α-quartz SiO$_{2}$, Os$_{\mathrm{Si}}$, charge +2, spin 1, about C2 symmetry, nucleus: Os with 4 O at 1.77 to 1.78 Å, part of the defect and with the most spin by HSE06 (remark: transition-metal guests' couplings missed their lab check; the ground state is unsure; much of the isotropic part may be the PAW potential's error; the PAW potential made test molecules' isotropic parts too large; the orbital term is left out, and may be large; the isotropic part lacks core polarization; in a test radical the isotropic part was over 25% off the all-electron value) => isotropic hyperfine parameter a of ¹⁸⁹Os -316 MHz